Relaxed structures from a DFT study of CH3CH2O adsorbed on Mo(110) precovered with 3.6 PF3 per nm²

They can include metastable forms and reference structures, such as a clean host or a free molecule. Learned potentials proposed many of the starting structures, and made any amorphous part.

A slab (C2F12H5Mo64OP4), relaxed in rev-vdW-DF2 with the first 32 atoms held:
88
Lattice="10.9074 0 0 -3.6358 10.2836 0 0 0 25" pbc="T T F"
Mo 0 0 6
Mo 2.727 0 6
Mo 5.454 0 6
Mo 8.181 0 6
Mo -0.909 2.571 6
Mo 1.818 2.571 6
Mo 4.545 2.571 6
Mo 7.272 2.571 6
Mo -1.818 5.142 6
Mo 0.909 5.142 6
Mo 3.636 5.142 6
Mo 6.363 5.142 6
Mo -2.727 7.713 6
Mo 0 7.713 6
Mo 2.727 7.713 6
Mo 5.454 7.713 6
Mo 0.909 1.285 8.226
Mo 3.636 1.285 8.226
Mo 6.363 1.285 8.226
Mo 9.089 1.285 8.226
Mo 0 3.856 8.226
Mo 2.727 3.856 8.226
Mo 5.454 3.856 8.226
Mo 8.181 3.856 8.226
Mo -0.909 6.427 8.226
Mo 1.818 6.427 8.226
Mo 4.545 6.427 8.226
Mo 7.272 6.427 8.226
Mo -1.818 8.998 8.226
Mo 0.909 8.998 8.226
Mo 3.636 8.998 8.226
Mo 6.363 8.998 8.226
Mo 0.01 0.017 10.45
Mo 7.279 2.569 10.422
Mo -1.809 5.168 10.445
Mo 2.738 7.729 10.438
Mo 8.187 0.009 10.49
Mo 1.831 2.566 10.476
Mo 4.561 2.579 10.452
Mo 9.985 2.579 10.468
Mo 0.899 5.119 10.453
Mo 3.633 5.143 10.476
Mo 6.364 5.141 10.484
Mo 0.003 7.707 10.479
Mo 5.446 7.694 10.455
Mo 8.174 7.698 10.454
Mo -0.903 10.276 10.492
Mo 1.799 10.276 10.462
Mo 0.835 1.313 12.613
Mo 0.025 3.832 12.585
Mo 2.753 3.823 12.623
Mo 5.424 3.846 12.618
Mo 8.158 3.841 12.638
Mo 1.808 6.373 12.632
Mo 4.543 6.421 12.64
Mo 7.305 6.407 12.628
Mo -0.951 6.477 12.632
Mo -1.781 8.996 12.632
Mo 0.988 8.952 12.645
Mo 3.65 8.996 12.597
Mo 6.269 1.248 12.665
Mo 9.125 1.249 12.657
Mo 3.6 1.295 12.685
Mo 6.327 8.929 12.664
O 2.095 0.367 14.046
P 5.791 0.429 14.777
P 6.051 7.994 14.771
P 8.467 3.227 14.87
P 1.274 6.208 14.899
F 1.044 9.438 14.953
F 4.799 6.981 15.118
F 8.971 1.691 15.188
F -0.236 6.565 15.376
F 7.151 6.97 15.4
C 1.853 0.335 15.505
H 0.896 2.272 15.629
H -2.722 10.06 15.638
F 1.359 4.83 15.699
F -1.346 3.902 15.806
F 3.198 10.015 15.765
F 5.069 1.278 15.93
H 2.669 2.306 15.879
H -0.955 10.049 15.944
F 7.308 3.217 15.954
F 2.001 7.074 16.01
C 1.75 1.73 16.062
F 5.903 8.845 16.111
H 1.595 1.673 17.151

A slab (C2F12H5Mo64OP4), relaxed in rev-vdW-DF2 with the first 32 atoms held:
88
Lattice="10.9074 0 0 -3.6358 10.2836 0 0 0 25" pbc="T T F"
Mo 0 0 6
Mo 2.727 0 6
Mo 5.454 0 6
Mo 8.181 0 6
Mo -0.909 2.571 6
Mo 1.818 2.571 6
Mo 4.545 2.571 6
Mo 7.272 2.571 6
Mo -1.818 5.142 6
Mo 0.909 5.142 6
Mo 3.636 5.142 6
Mo 6.363 5.142 6
Mo -2.727 7.713 6
Mo 0 7.713 6
Mo 2.727 7.713 6
Mo 5.454 7.713 6
Mo 0.909 1.285 8.226
Mo 3.636 1.285 8.226
Mo 6.363 1.285 8.226
Mo 9.089 1.285 8.226
Mo 0 3.856 8.226
Mo 2.727 3.856 8.226
Mo 5.454 3.856 8.226
Mo 8.181 3.856 8.226
Mo -0.909 6.427 8.226
Mo 1.818 6.427 8.226
Mo 4.545 6.427 8.226
Mo 7.272 6.427 8.226
Mo -1.818 8.998 8.226
Mo 0.909 8.998 8.226
Mo 3.636 8.998 8.226
Mo 6.363 8.998 8.226
Mo 8.191 0.01 10.45
Mo 1.813 2.586 10.431
Mo -1.816 5.142 10.408
Mo 0.01 7.731 10.442
Mo 2.726 7.695 10.445
Mo 7.25 10.269 10.442
Mo 2.717 0.011 10.474
Mo 5.456 0.003 10.476
Mo 7.268 2.548 10.457
Mo -0.91 2.572 10.492
Mo 4.542 2.576 10.482
Mo 0.903 5.138 10.474
Mo 3.639 5.142 10.488
Mo 6.357 5.151 10.499
Mo -2.724 7.712 10.47
Mo 5.449 7.726 10.453
Mo 0.924 1.323 12.64
Mo 3.656 1.274 12.622
Mo 6.334 1.301 12.608
Mo 9.097 1.256 12.639
Mo 0.052 3.879 12.636
Mo 2.716 3.922 12.626
Mo 1.759 6.475 12.605
Mo 7.257 6.452 12.609
Mo -1.839 9.007 12.604
Mo 0.897 9.006 12.601
Mo 6.362 8.981 12.602
Mo 5.509 3.811 12.652
Mo 8.157 3.862 12.652
Mo 4.513 6.427 12.691
Mo -0.905 6.467 12.653
Mo 3.651 8.95 12.654
O 4.204 4.726 14.061
P 1.613 1.378 14.867
P 8.361 3.126 14.852
P -0.684 6.911 14.952
P 3.45 9.041 14.992
F 8.988 1.614 15.104
F 3.227 1.285 15.187
C 4.213 4.677 15.536
F -0.183 8.353 15.46
F 2.649 10.208 15.729
F 1.387 2.636 15.822
F 7.106 2.863 15.807
H 4.364 3.622 15.808
H 6.291 5.258 15.761
H 5.136 6.62 15.812
F 2.779 7.838 15.799
F 1.198 0.273 15.927
H 3.209 4.995 15.855
F 0.308 6.073 15.876
F -1.939 6.823 15.93
F 4.756 9.148 15.901
F 9.266 3.812 15.962
C 5.293 5.57 16.097
H 5.27 5.514 17.196

A slab (C2F12H5Mo64OP4), relaxed in rev-vdW-DF2 with the first 32 atoms held:
88
Lattice="10.9074 0 0 -3.6358 10.2836 0 0 0 25" pbc="T T F"
Mo 0 0 6
Mo 2.727 0 6
Mo 5.454 0 6
Mo 8.181 0 6
Mo -0.909 2.571 6
Mo 1.818 2.571 6
Mo 4.545 2.571 6
Mo 7.272 2.571 6
Mo -1.818 5.142 6
Mo 0.909 5.142 6
Mo 3.636 5.142 6
Mo 6.363 5.142 6
Mo -2.727 7.713 6
Mo 0 7.713 6
Mo 2.727 7.713 6
Mo 5.454 7.713 6
Mo 0.909 1.285 8.226
Mo 3.636 1.285 8.226
Mo 6.363 1.285 8.226
Mo 9.089 1.285 8.226
Mo 0 3.856 8.226
Mo 2.727 3.856 8.226
Mo 5.454 3.856 8.226
Mo 8.181 3.856 8.226
Mo -0.909 6.427 8.226
Mo 1.818 6.427 8.226
Mo 4.545 6.427 8.226
Mo 7.272 6.427 8.226
Mo -1.818 8.998 8.226
Mo 0.909 8.998 8.226
Mo 3.636 8.998 8.226
Mo 6.363 8.998 8.226
Mo 8.195 0.009 10.447
Mo 4.556 2.57 10.425
Mo 9.985 2.556 10.431
Mo 2.715 7.704 10.441
Mo -0.918 10.262 10.446
Mo 0.014 0.01 10.462
Mo 1.818 2.57 10.492
Mo 7.266 2.574 10.469
Mo -1.812 5.148 10.48
Mo 3.643 5.132 10.482
Mo 6.364 5.142 10.484
Mo 0.926 5.156 10.457
Mo -2.721 7.724 10.46
Mo 0 7.714 10.482
Mo 5.438 7.691 10.461
Mo 1.816 10.274 10.484
Mo 0.912 1.298 12.615
Mo 3.672 1.309 12.649
Mo 6.374 1.34 12.618
Mo 9.092 1.301 12.605
Mo 2.745 3.841 12.622
Mo 8.261 3.796 12.618
Mo 5.507 3.863 12.63
Mo 1.847 6.411 12.615
Mo 7.287 6.385 12.642
Mo -0.989 6.458 12.631
Mo 4.5 6.469 12.631
Mo -1.791 8.995 12.63
Mo 0.91 9.003 12.624
Mo 0.044 3.903 12.662
Mo 3.638 8.978 12.656
Mo 6.391 9.059 12.665
O 5.8 5.519 14.037
P 0.299 4.906 14.723
P 7.225 9.446 14.794
P 3.748 1.826 14.932
P 3.115 9.031 14.941
F 1.611 5.839 15.099
F -0.732 6.11 15.2
F -2.161 8.938 15.172
F 0.172 0.634 15.408
F 1.564 9.024 15.399
F 3.108 3.212 15.479
C 5.759 5.514 15.511
F 5.136 2.031 15.708
H 7.071 3.797 15.684
H 4.829 4.999 15.792
H 7.901 5.389 15.805
H 5.7 6.565 15.825
F 3.55 7.855 15.924
F 3.574 10.219 15.89
F 3.077 0.906 16.032
F 0.261 4.169 16.131
C 6.988 4.83 16.059
F 6.575 8.828 16.118
H 6.916 4.78 17.157

A slab (C2F12H5Mo64OP4), relaxed in rev-vdW-DF2 with the first 32 atoms held:
88
Lattice="10.9074 0 0 -3.6358 10.2836 0 0 0 25" pbc="T T F"
Mo 0 0 6
Mo 2.727 0 6
Mo 5.454 0 6
Mo 8.181 0 6
Mo -0.909 2.571 6
Mo 1.818 2.571 6
Mo 4.545 2.571 6
Mo 7.272 2.571 6
Mo -1.818 5.142 6
Mo 0.909 5.142 6
Mo 3.636 5.142 6
Mo 6.363 5.142 6
Mo -2.727 7.713 6
Mo 0 7.713 6
Mo 2.727 7.713 6
Mo 5.454 7.713 6
Mo 0.909 1.285 8.226
Mo 3.636 1.285 8.226
Mo 6.363 1.285 8.226
Mo 9.089 1.285 8.226
Mo 0 3.856 8.226
Mo 2.727 3.856 8.226
Mo 5.454 3.856 8.226
Mo 8.181 3.856 8.226
Mo -0.909 6.427 8.226
Mo 1.818 6.427 8.226
Mo 4.545 6.427 8.226
Mo 7.272 6.427 8.226
Mo -1.818 8.998 8.226
Mo 0.909 8.998 8.226
Mo 3.636 8.998 8.226
Mo 6.363 8.998 8.226
Mo -0.891 2.583 10.441
Mo 4.545 2.558 10.445
Mo 0.901 5.127 10.444
Mo -2.72 7.703 10.422
Mo 2.734 7.73 10.447
Mo 2.74 0.018 10.451
Mo 5.455 0.003 10.483
Mo 1.824 2.579 10.467
Mo 7.27 2.562 10.481
Mo -1.821 5.149 10.464
Mo 3.639 5.139 10.492
Mo 6.362 5.147 10.48
Mo 0.007 7.715 10.486
Mo 5.458 7.701 10.48
Mo 4.536 10.27 10.464
Mo 7.26 10.264 10.459
Mo 3.643 1.277 12.612
Mo 6.285 1.351 12.647
Mo 2.746 3.831 12.629
Mo 8.237 3.804 12.597
Mo -0.029 3.871 12.609
Mo 5.49 3.855 12.643
Mo -0.952 6.41 12.61
Mo 1.844 6.421 12.636
Mo 7.28 6.384 12.637
Mo 4.508 6.464 12.641
Mo 0.902 9.023 12.64
Mo 3.673 8.981 12.605
Mo 6.399 8.996 12.608
Mo 9.067 1.232 12.669
Mo 0.98 1.316 12.692
Mo -1.833 8.944 12.66
O 5.806 5.525 14.047
P 8.188 0.677 14.725
P 1.13 2.397 14.741
P 1.6 7.022 14.871
P -2.306 8.686 14.945
F 2.432 3.335 15.144
F 0.066 3.592 15.148
F 4.174 9.415 15.143
F 6.67 1.201 15.157
F 1.246 8.588 15.2
C 5.755 5.541 15.517
F -2.291 7.23 15.623
F 7.176 9.087 15.578
H 7.789 4.825 15.735
H 6.533 3.543 15.812
H 4.728 5.263 15.796
F 0.492 6.417 15.837
H 5.941 6.582 15.823
F 2.791 6.94 15.929
F 8.823 1.044 16.137
C 6.773 4.581 16.084
F -1.426 9.394 16.056
F 1.044 1.701 16.165
H 6.772 4.654 17.182
